intermetallic AlAu₂Cu₉ (space group No. 164) by r2SCAN → theoretical density 10.76 g/cc, ⟨d_NN⟩ 2.582 angstrom, a-axis length 5.248 angstrom, c 6.424 angstrom, average distance from Au to its 12 nearest neighbors 2.639 angstrom, average distance from Al to its 12 nearest neighbors 2.595 angstrom
intermetallic CuAl₇ (space group No. 69) by r2SCAN → theoretical density 3.416 g/cc, ⟨d_NN⟩ 2.746 angstrom, a-axis length 5.624 angstrom, b 7.825 angstrom, c 11.15 angstrom, mean Cu-site bond distance (CN = 12) 2.774 angstrom
SnGeS₃ (space group No. 148) by rVV10 → theoretical density 4.017 g/cc, ⟨d_NN⟩ 2.506 angstrom, a-axis length 6.405 angstrom, c 20.07 angstrom, mean S-site bond distance (CN = 3) 2.547 angstrom; vs experiment: SnGeS3 (monoclinic, P21/c): density = 3.879 g/cm³ (calculated from X-ray cell)
In₄AlP₂Sb₃ (space group No. 160) by r2SCAN → theoretical density 5.039 g/cc, ⟨d_NN⟩ 2.626 angstrom, a-axis length 4.399 angstrom, c 53.88 angstrom, mean first-shell distance ⟨R⟩ for the Al site 2.365 angstrom
SrGaH5 (space group F-43m) by HSE06 → theoretical density 3.551 g/cc, ⟨d_NN⟩ 1.931 angstrom, a-axis length 6.722 angstrom, mean Sr-site bond distance (CN = 16) 2.803 angstrom
Al₆PSb₅ (space group No. 156) by r2SCAN → theoretical density 3.979 g/cc, ⟨d_NN⟩ 2.593 angstrom, a-axis length 4.273 angstrom, mean Al-site bond distance (CN = 4) 2.628 angstrom
MgTaRh2 (space group P4/mmm) by PBEsol → theoretical density 11.12 g/cc, ⟨d_NN⟩ 2.701 angstrom, a-axis length 3.018 angstrom, c 6.741 angstrom, mean Ta-site bond distance (CN = 12) 2.795 angstrom
PbTaF6 (space group R-3) by PBEsol → theoretical density 5.409 g/cc, ⟨d_NN⟩ 2.008 angstrom, a-axis length 6.998 angstrom, c 10.91 angstrom, mean Ta-site bond distance (CN = 6) 1.924 angstrom
tellurium disulfide (space group No. 92) by r2SCAN → theoretical density 3.810 g/cc, ⟨d_NN⟩ 2.388 angstrom, a-axis length 6.121 angstrom, c 8.920 angstrom, mean S-site bond distance (CN = 2) 2.538 angstrom
W4NiGaC2 (space group P-6m2) by r2SCAN → theoretical density 14.31 g/cc, ⟨d_NN⟩ 2.253 angstrom, a-axis length 3.060 angstrom, c 12.71 angstrom, mean W-site bond distance (CN = 3) 2.109 angstrom
LiHgN (space group R3m) by r2SCAN → theoretical density 7.952 g/cc, ⟨d_NN⟩ 2.092 angstrom, a-axis length 3.118 angstrom, c 32.96 angstrom, mean Hg-site bond distance (CN = 12) 3.132 angstrom
KPO3 (space group R3m) by r2SCAN → theoretical density 2.377 g/cc, ⟨d_NN⟩ 1.724 angstrom, a-axis length 5.792 angstrom, mean P-site bond distance (CN = 3) 1.479 angstrom; vs experiment: KPO3 (phase not stated): density = 2.39 g/cm³